| crystal | case | functional | remark | result |
|---|---|---|---|---|
| (111)-oriented polar orthorhombic HfO2 (space group Pca2_1) between short-circuited (0001)-oriented ruthenium electrodes | 6 cation planes thick, hcp Ru strained to fit the film, abrupt single-domain model, polarization counted from cubic fluorite, with 1/2 O added and 1/2 H added for each outermost cation at its top interface, at the bottom electrode | PBEsol with a finer k-mesh on r2SCAN+rVV10 geometries | the same calculation in r2SCAN+rVV10 missed its lab check; includes any change in the interface's bonding | electron barrier change ΔΦ_n upon polarization switching (away from the electrode minus toward it) -0.16 eV |
| a shorted capacitor of polar (Pca21) Hf0.5Zr0.5O2 (001) between Ti-ended TiN(111) electrodes | 8 cation planes thick, ordered alloy, rock-salt TiN strained to fit the film, abrupt single-domain model, polarization counted from cubic fluorite, with 1/2 H added for each outermost cation at its top interface, at the bottom electrode | r2SCAN+rVV10 | this method missed its lab check; includes any change in the interface's bonding | electron barrier change ΔΦ_n upon polarization switching (away from the electrode minus toward it) 0.60 eV; effective screening length λ 0.050 Å |
| shorted metal-ferroelectric-metal structure of Pca2_1 ZrO2(001) with Ti-terminated TiN(111) as top and bottom electrodes | 8 cation planes thick, rock-salt TiN strained to fit the film, abrupt single-domain model, polarization counted from cubic fluorite, with 1/2 O added and 1/2 H added for each outermost cation at its top interface, at the top electrode | TASK on r2SCAN+rVV10 geometries | the same calculation in r2SCAN+rVV10 missed its lab check; a band edge is near the Fermi level in r2SCAN+rVV10, so carriers may spill into the film; electrons in the film probably pin an interface's barrier; includes any change in the interface's bonding | electron barrier change ΔΦ_n upon polarization switching (away from the electrode minus toward it) 0.17 eV |
| Pca2_1 Hf0.5Zr0.5O2(001) ferroelectric capacitor with Si-terminated CoSi2(001) electrodes under short-circuit boundary conditions | 8 cation planes thick, ordered alloy, fluorite-type CoSi2 strained to fit the film, abrupt single-domain model, polarization counted from cubic fluorite, with 1/2 N added for each outermost cation at its top interface, at the top electrode | TASK on r2SCAN+rVV10 geometries | the same calculation in r2SCAN+rVV10 missed its lab check; the electrode is strained by up to 5.1%; includes any change in the interface's bonding | electron barrier change ΔΦ_n upon polarization switching (away from the electrode minus toward it) 0.14 eV |
| wurtzite Al0.67Sc0.33N(0001) thin-film capacitor with its top and bottom Mo(110) electrodes shorted together | 8 cation planes thick, ordered alloy with zigzag chains of the rarer cation, bcc Mo strained to fit the film, abrupt single-domain model, with W in place of the metal of the electrode's first plane at its top interface, at the bottom electrode | TASK on r2SCAN+rVV10 geometries | the same calculation in r2SCAN+rVV10 missed its lab check; includes any change in the interface's bonding | electron barrier change ΔΦ_n upon polarization switching (away from the electrode minus toward it) -0.37 eV |
| a shorted capacitor of wurtzite Al0.67Sc0.33N (0001) on Mo(110) and under Al(111) | 8 cation planes thick, ordered alloy with zigzag chains of the rarer cation, bcc Mo and fcc Al strained to fit the film, abrupt single-domain model, at the bottom electrode | PBEsol on r2SCAN+rVV10 geometries | the same calculation in r2SCAN+rVV10 missed its lab check; an electrode reconstructed; includes any change in the interface's bonding | electron barrier change ΔΦ_n upon polarization switching (away from the electrode minus toward it) -0.41 eV |
| short-circuited capacitor of wurtzite Al0.67Sc0.33N (0001) between a W(110) bottom electrode and an Al(111) top electrode | 8 cation planes thick, ordered alloy with zigzag chains of the rarer cation, bcc W and fcc Al strained to fit the film, abrupt single-domain model, at the top electrode | TASK on r2SCAN+rVV10 geometries | the same calculation in r2SCAN+rVV10 missed its lab check; an electrode reconstructed; includes any change in the interface's bonding | electron barrier change ΔΦ_n upon polarization switching (away from the electrode minus toward it) -0.20 eV |
| short-circuited TiN(111)/Al0.67Sc0.33N(0001)/TiN(111) capacitor with a wurtzite film and Ti-terminated electrodes | 8 cation planes thick, ordered alloy with zigzag chains of the rarer cation, rock-salt TiN strained to fit the film, abrupt single-domain model, with Sc in place of all the outermost cations at its top interface, at the top electrode | PBEsol on r2SCAN+rVV10 geometries | the same calculation in r2SCAN+rVV10 missed its lab check; the electrode is strained by up to 5.6%; carriers spilled into the film in r2SCAN+rVV10, so barriers and fields reflect a pinned band edge, not the interface; includes any change in the interface's bonding | electron barrier change ΔΦ_n upon polarization switching (away from the electrode minus toward it) -1.76 eV |
| (001)-oriented polar orthorhombic Hf0.5Zr0.5O2 (space group Pca2_1) between short-circuited (110)-oriented tungsten electrodes | bcc tungsten constrained to the film's in-plane cell, ordered alloy 8 cationic layers thick held at -2% biaxial strain, one domain, sharp interfaces, polarization defined against the cubic fluorite parent | LDA on r2SCAN+rVV10 geometries | the same calculation in r2SCAN+rVV10 missed its lab check; includes any change in the interface's bonding | electron barrier change ΔΦ_n upon polarization switching (away from the electrode minus toward it) -0.36 eV |
| wurtzite Zn0.67Mg0.33O(0001) thin-film capacitor with its top and bottom W(110) electrodes shorted together | 8 cation planes, ordered, zigzag minority-cation chains, bcc W matched to film, single domain | PBEsol on r2SCAN+rVV10 geometries | the same calculation in r2SCAN+rVV10 missed its lab check; the electrode is strained by up to 5.7%; an interface reacted; carriers spilled into the film in r2SCAN+rVV10, so barriers and fields reflect a pinned band edge, not the interface; includes any change in the interface's bonding | electron barrier change ΔΦ_n upon polarization switching (away from the electrode minus toward it) -0.60 eV |
| shorted Hf0.5Zr0.5O2-based FeCAP (Pca21 phase, (001) orientation) with Cu(001) electrodes | 8 cation planes in the ordered alloy film, lattice mismatch taken up by straining the fcc copper, sharp-interface monodomain model, polarization relative to the cubic fluorite parent | PBEsol on r2SCAN+rVV10 geometries | the same calculation in r2SCAN+rVV10 missed its lab check; includes any change in the interface's bonding | electron barrier change ΔΦ_n upon polarization switching (away from the electrode minus toward it) -0.33 eV |
| a shorted capacitor of polar (Pca21) Hf0.5Zr0.5O2 (001) between O-ended IrO2(100) electrodes | 8 cation planes thick, ordered alloy, rutile IrO2 strained to fit the film, abrupt single-domain model, polarization counted from cubic fluorite, with 1/2 O removed for each outermost cation at its top interface, at the bottom electrode | PBEsol on r2SCAN+rVV10 geometries | the same calculation in r2SCAN+rVV10 missed its lab check; an electrode reconstructed; includes any change in the interface's bonding | electron barrier change ΔΦ_n upon polarization switching (away from the electrode minus toward it) 2.04 eV |